Simulation summary

[r2SCAN] low-density a-InGaZnO4 (ρ = 5.24 g/cm³), In atom (bonded to 5 O; 3.60 Å from the defect) at an O vacancy (charge 0; the missing O was bonded to 1 In, 1 Ga and 1 Zn; nearest metals Ga at 1.5 Å, Zn at 1.7 Å, In at 2.3 Å, Zn at 3.0 Å and Zn at 3.2 Å) (remark: such values missed their lab check, which had only other elements; a learned potential made the glass; the structure isn't a minimum in HSE06): QCC C_Q for In-115 = -168 MHz, EFG asymmetry parameter η = 0.89
[rev-vdW-DF2//r²SCAN+rVV10] Pt(111), with a quarter layer of O in fcc hollows (2×2), reaction Ru(dmbd)(CO)3 → Ru(dmbd)(CO)2* + CO* (dissociative adsorption; dmbd = 2,3-dimethylbutadiene), 1.07 nm² cell (remark: r2SCAN+rVV10 missed its lab check on barriers; a barrierless path may exist): Ea from the adsorbed state = 0.31 eV, transition state energy with respect to the isolated reactants = -0.92 eV, activation energy of the reverse reaction = 0.81 eV, maximum uphill energy along the reaction pathway, from any state to any later one = 0.31 eV
[binary-encounter-Bethe (BEB) theory on Hartree-Fock orbitals with an ωB97M-V threshold] gaseous LaCl2, name: lanthanum dichloride (remark: not checked against measurements; Hartree-Fock's electronic state may differ from DFT's): electron-impact TICS at 8 eV = 0.896 Å², electron-impact TICS at 10 eV = 1.60 Å², electron-impact TICS at 12 eV = 2.11 Å², electron-impact TICS at 15 eV = 4.19 Å², electron-impact TICS at 20 eV = 7.09 Å², electron-impact TICS at 30 eV = 10.1 Å²
[B2GP-PLYP-D3(BJ)//ωB97X-D3(BJ)] gaseous GaHMe2, name: hydridodimethylgallium (remark: not checked against measurements; the ion is at best metastable): EA_adiab = -0.10 eV, vertical photodetachment energy of the anion = 0.61 eV
[PBEsol (partly with r²SCAN force constants) + T-matrix and Boltzmann transport] 4H-silicon carbide (space group P63mc, No. 186), zirconium replacing carbon, 4H polytype, quasi-cubic (k) C site, charge +1, 1 unpaired electron, Zr relaxed off the site, no free-carrier scattering, 1e20 defects/cm³, averaged over directions (remark: the same calculation in r2SCAN missed its lab check on dopants that give free carriers; the defect's scattering is probably a little low; leaves out scattering by the defect's spin or reorientation; from a small supercell, whose images affect the defect strongly): lattice thermal conductivity (LTC) at T = 200 K = 197 W/m·K, lattice thermal conductivity (LTC) at T = 400 K = 92.4 W/m·K, lattice thermal conductivity (LTC) at T = 600 K = 65.8 W/m·K
[LAK on r²SCAN geometries] gallium zinc oxide (amorphous, 2 Ga per 1 Zn), Ga atom (neighbours O at 1.83, 1.88, 2.03 and 2.03 Å; H at 1.72 Å; nearest metal Ga at 2.84 Å; 1.72 Å from the defect) at an O vacancy holding one H (charge 0; as H on metal; the missing O was bonded to 3 Ga; nearest metals Ga at 1.7 Å, Ga at 1.9 Å, Ga at 2.2 Å, Zn at 3.1 Å and Ga at 3.1 Å) (remark: not checked against measurements; a learned potential made the glass; the isotropic part lacks core polarization; this form is never the stable one in HSE06): Ga-69 isotropic HFCC = 414 MHz, principal ⁶⁹Ga hyperfine coupling constant of smallest magnitude = 388 MHz, ⁶⁹Ga hyperfine coupling Ayy (intermediate-magnitude principal value) = 389 MHz, ⁶⁹Ga hyperfine tensor eigenvalue of greatest magnitude = 467 MHz
[rev-vdW-DF2] adsorbed O3 on Cu(111) (remark: this method missed its lab check on binding energies; some starts fell apart, so it may be short-lived): ΔG of adsorption at 200 °C and a pressure of 10 Pa, harmonic adsorbate model = -1.18 eV, ΔG of adsorption at 300 °C and a pressure of 10 Pa, harmonic adsorbate model = -0.93 eV, ΔG of adsorption at 400 °C and a pressure of 10 Pa, harmonic adsorbate model = -0.68 eV
[HSE06] anatase TiO2 (space group I41/amd), In migration by the interstitial mechanism, path: the lowest for long-range travel, charge +3 (remark: not checked against measurements): migration energy = 0.97 eV, migration volume ΔVm = ∂Em/∂P = -6.1 Å³, biaxial strain sensitivity of the activation energy for migration, (001) plane, tension positive = 90 meV/%, min. dE_m/dε over orientations (uniaxial stress ∥ [100], tensile ε > 0) = -92 meV/%, largest (most positive) strain coefficient of the migration energy among orientations, under uniaxial tension along [100] = 164 meV/%
[r²SCAN+rVV10//rev-vdW-DF2] solid In(C12H22N3)(Me)2 (C12H22N3 has SMILES CN(C)Cc1ccc(CNC(C)(C)C)[n-]1), molecular crystal, space group P21/c, 4 formula units per primitive cell, hypothetical packing copied from the Al analogue (remark: the same calculation in rev-vdW-DF2 missed its lab check on differences between like compounds; the real compound may be bridged, and far less volatile): sublimation energy excluding zero-point and thermal contributions = 129.4 kJ mol⁻¹, molar enthalpy of sublimation at T = 298 K, taken as the electronic sublimation energy minus 2RT = 124.5 kJ mol⁻¹
[r²SCAN+rVV10] dehydrated amorphous SiO2 with strained, exposed Si sites and 1.4 free OH/nm², Hf atom (bonded to O and 11 C, and to O of the surface) of intact adsorbed Hf(MeCp)2Me(OMe), coverage 0.69 per nm² (remark: one small patch, and a learned potential made the glass; the surface is metastable, as it has a lower form): r(Hf-O) = 2.27 angstrom, smallest bonded Hf–C distance = 2.30 angstrom, longest Hf-C bond distance = 2.58 angstrom, r(Hf_ads–O_surf) = 2.38 angstrom, height above the topmost non-hydrogen atom of the adsorbate-free surface = 0.9 angstrom
[r²SCAN-D4//PBE0-D3(BJ)] the gas-phase reaction ZrCl3(NiPr2) → ZrCl3(NHiPr) + propene (remark: not checked against measurements): ΔH‡ (298 K), one step = 248.7 kJ mol⁻¹
[LAK on r²SCAN geometries] indium gallium oxide (amorphous, 1 In per 5 Ga), O atom (bonded to 2 In and 2 Ga; 3.63 Å from the defect) at an O vacancy holding one H (charge +1; as H on metal; the missing O was bonded to 1 In and 3 Ga; nearest metals Ga at 2.0 Å, In at 2.3 Å, Ga at 2.4 Å, Ga at 2.9 Å and In at 3.6 Å) (remark: such values missed their lab check; a learned potential made the glass): oxygen-17 quadrupolar coupling C_Q = 3.46 MHz
[ωB97M-V/SMD//B3LYP-D4] Si–O bond-breaking step in the wet etching of SiO2 (modeled by the Si(OH)2F-OSi(OH)3 cluster) by aqueous HF with acetic acid, 3 further explicit waters, etchant at 1 mol/L, its parts already together, associative path (remark: this method missed its lab check): G(reactant complex) − G(separated reactants) at 25 °C = 12.0 kJ mol⁻¹, ΔG of TS1 for Si-F bond formation at 25 °C with respect to the separate reactants = 28.1 kJ mol⁻¹, Gibbs free energy of the first intermediate (adduct) relative to the separated reactants at 25 °C = 13.0 kJ mol⁻¹, Gibbs free energy of TS2 (2 H transfers) relative to the separated reactants at 25 °C = 34.0 kJ mol⁻¹, Gibbs energy ΔG of the 2nd intermediate (addition complex) relative to the infinitely separated reactants at 25 °C = 29.1 kJ mol⁻¹, ΔG‡ for Si-O bond cleavage via TS3 measured from the separated reactants at 25 °C = 32.6 kJ mol⁻¹
[ωB97M-V//ωB97X-D3(BJ)] gaseous FeCl(CO)2⁻, anion of: dicarbonylchloroiron (remark: spin-contaminated): spin multiplicity of the ground state = 3
[scalar-relativistic r²SCAN] two-atom system of uncharged Co and Ba in free space, lowest electronic state found, positive if the Ba end is positive: μ at 0.7 Å separation = 2.24 D, μ at 0.8 Å separation = -0.07 D, μ at 0.9 Å separation = 0.39 D, μ at 1 Å separation = 1.66 D, μ at 1.1 Å separation = 2.99 D, μ at 1.2 Å separation = 4.02 D
[ωB97X-D3(BJ)] transition state of the gas-phase silylation Ta((CH3)3CN)(N(CH3)2)3 + Si2H6 → Ta((CH3)3CN)(N(CH3)2)2(SiH3) + SiH3N(CH3)2, singlet path: unsigned imaginary frequency νi = 215 cm^-1, d(Ta–Si) of the additional bond between the reactants = 2.83 angstrom, MBO(Ta–Si) for the additional bond between reactants 1 and 2 = 0.29, d(Ta–H) of the additional bond between the reactants = 2.46 angstrom, MBO(Ta–H) for the additional bond between reactants 1 and 2 = 0.18, net charge of the first reactant fragment from Hirshfeld population analysis = 0.15 e
[HSE06] hexagonal gallium nitride, defect pair of the gallium vacancy and the nitrogen vacancy, charge -1, spin 1/2, about C1 symmetry, nucleus: Ga with 4 N at 1.92 to 1.96 Å, 1.92 Å from the atom with the most spin, the lower in isotropic coupling's size of 2 such (remark: the isotropic part lacks core polarization): principal value of A(⁶⁹Ga) closest to zero = -99.3 MHz, middle principal value of A(⁶⁹Ga) by magnitude = -102 MHz, principal value of A(⁶⁹Ga) with the greatest magnitude = -102 MHz
[a collision-limit estimate on PBE0-D3(BJ) with Lindemann falloff] gas-phase reaction SiI3OCH(CH3)2 → SiI2OCH(CH3)2 + I (remark: not checked against measurements): common logarithm of an upper bound to k in s⁻¹ at 300 °C, N2 bath gas at 100 Pa = -8.3
[PBEsol] Ruddlesden-Popper Sr3Ti2O7 with 2 Sr replaced by Ca per 2 formula units, lowest arrangement found, stress-free, space group Cc (remark: not checked against measurements): ω_min of the optical phonons at Γ (24-atom cell, nonanalytic term excluded) = 90 cm^-1, highest optical phonon frequency at q = 0 (24-atom cell, no non-analytical correction) = 805 cm^-1
[r2SCAN] molecular N2 trapped interstitially in an amorphous In/Ga/Zn oxide, In:Ga:Zn = 2:2:1, at a site beside a void where it rests at charge 0 as an N2 molecule, with N bonded to no metal, and N bonded to no metal, Fermi level at the conduction band minimum, against N2 gas (remark: a learned potential made the glass; not checked against measurements; without dispersion; one site in one model): E^f (q = 0) = 1.07 eV
[DD-RSH-CAM] 2H-molybdenum diselenide, titanium replacing molybdenum (remark: a lower state may be missing; this method missed its lab check): highest thermodynamically stable charge state = 0.00 e
[LDA on PBEsol geometries] Ru (space group P63/mmc), randomly placed interstitial O atoms, 3.1 per 100 lattice sites: g(EF), electronic density of states per atom at the Fermi level = 0.81 states/(eV atom)
[LAK + Boltzmann transport with a constant relaxation time] B2 PdBe (space group Pm-3m), r2SCAN structure (remark: the same calculation in r2SCAN missed its lab check on Hall coefficients for a constant mean free path; the lattice has imaginary phonons at 295 K in one or more functionals; the mean Hall coefficient's sign depends on the scattering that is assumed): ordinary low-field Hall coefficient RH at 295 K (negative for electrons) = 0.645 ×10⁻¹⁰ m³/C
[transition-state theory on rev-vdW-DF2//r²SCAN+rVV10] amorphous Si3N4, surface groups: 4.3 NH2/nm² + 4.3 NH/nm², reaction N-H* + Hf(NMe2)4 → N-Hf(NMe2)3* + HNMe2 (Hf(NMe2)4 = tetrakis(dimethylamido)hafnium) at a full inhibitor layer of 2,2,6,6-tetramethyl-3,5-heptanedione (enol) (bound by Hthd + NH2* → C11H19O2* + NH3; 1.7 per nm²), 1.16 nm² cell, gas at 10 Pa (remark: not checked against measurements; from a constrained structure, not a true saddle; its edge-sharing tetrahedra may be unusually reactive; one patch of a glass that a learned potential made; the slab has a lower form; with estimated vibrations): Arrhenius activation energy of the reaction from the adsorbed state at 250 °C = 6.35 eV, log10 k_fwd (k_fwd in s⁻¹, adsorbed reactant) at 250 °C = -52.6, log10 of the reaction probability at 250 °C = -67.1
[r²SCAN on r²SCAN+rVV10 geometries] zinc-blende ZnS(110), with one H2S for each top Zn, a third of them split into SH and H, surface S atom (bonded to H and Zn, and to Hf of the adsorbate; 0.1 Å below the adsorbate-free surface's top heavy atom) beside the adsorbed product of the step S-H* + Hf(NMe2)4 → S-Hf(NMe2)3* + HNMe2, coverage 0.82 per nm² (remark: the surface is metastable, as it has a lower form; the product may have lower forms): ground-state partial charge on S from Bader analysis = -0.49 e, Bader charge of S with the core hole (hole charge included) = -0.36 e
[ωB97M-V//PBE0-D3(BJ)] gas-phase reaction Ta((CH3)3CN)(N(CH3)2)3 → Ta((CH3)3CN)(N(CH3)2)2 + N(CH3)2 (remark: not checked against measurements): enthalpy change for the reaction at 298 K = 381.2 kJ mol⁻¹
[PBEsol + Boltzmann transport with a constant relaxation time] lutetium copper silicide Lu3Cu4Si4 (space group Immm, No. 71), r2SCAN structure, axes a < b < c (remark: the same calculation in r2SCAN missed its lab check on Hall coefficients for a constant mean free path; a component's sign depends on the scattering that is assumed; so anisotropic that a polycrystal's value can lie far from the mean): low-field ordinary Hall constant at 295 K for a field applied along the a direction (positive if hole-like) = 6.73 ×10⁻¹⁰ m³/C, ordinary Hall coefficient for B ∥ b and ωcτ ≪ 1 at 295 K (RH < 0 for electrons) = -1.89 ×10⁻¹⁰ m³/C, ordinary part of the weak-field Hall coefficient at 295 K for H//c (RH < 0 if electron-like) = 9.68 ×10⁻¹⁰ m³/C, ordinary Hall coefficient R0 in the weak-field limit at 295 K, averaged over directions (negative for electron-like carriers) = 4.84 ×10⁻¹⁰ m³/C
[HSE06] m-hafnia, carbon interstitial, charge -1, spin 1/2, about C1 symmetry, nucleus: O with 4 Hf at 2.12 to 2.32 Å, 2.64 Å from the atom with the most spin (remark: this charge is never the stable one; the sign means little, as η is near 1): e²qQ/h for ¹⁷O = 0.52 MHz, EFG asymmetry parameter η = 0.96
[PBE0-D3(BJ)/SMD//B3LYP-D4 with no outer waters] solution equilibrium [In(H2O)6]^3+ + C9H6NO^- <=> [In(C9H6NO)(H2O)4]^2+ + 2 H2O with water as the solvent, ligand, in any protonation state: 8-hydroxyquinolinate (remark: the same calculation in ωB97M-V/SMD missed its lab check; the method's mean absolute error on like measurements is 8.8 log units; a structure keeps a stray imaginary mode): log stability constant (log₁₀ K) at 25 °C = 24.6
[r²SCAN+rVV10] hydroxylated MgO(111), with 13.1 bridging OH per nm², after replacing 3.3 OH per nm² by Cl, 0.92 nm² cell: initial mean Bader charge of surface Mg later bonded to 1 added Cl = 1.75 e, post-modification mean Bader charge of surface Mg bound to 1 added Cl = 1.74 e, pre-modification average Mg–O back-bond distance (bonds that remain unbroken) at surface Mg sites that bind 1 added Cl = 2.068 angstrom, mean bond distance from surface Mg carrying 1 added Cl to its back-bonded O neighbours, intact bonds, after modification = 2.048 angstrom
[PW6B95-D3(BJ) on a saddle from the learned potential OrbMol-v2] vapor-phase oxidative addition (OA) step MoCl4 + Si2H6 → Mo(SiH3)2Cl4 (remark: not checked against measurements; DFT didn't confirm this saddle): saddle-point electronic energy relative to the reactant asymptote on the singlet PES (step 2 of 2) = 87.5 kJ mol⁻¹
[r2SCAN] h-boron nitride (space group P63/mmc, No. 194), defect pair of the boron vacancy and the hydrogen interstitial, at the measured lattice, charge -2, C1 symmetry, local vibrational mode: the only one, mainly a stretch of N-H (remark: the structure may be metastable in r2SCAN; rough, as the stretch pulls hard on its neighbours): Δω_harm (H→D at the defect) = -713.0 cm^-1, harmonic isotopic frequency ratio ω_H/ωD (D substituted for the H atom of the defect) = 1.354, harmonic wavenumber shift Δν for ¹⁵N-for-¹⁴N substitution at one nitrogen atom 1.06 Å from the defect's hydrogen = -6.8 cm^-1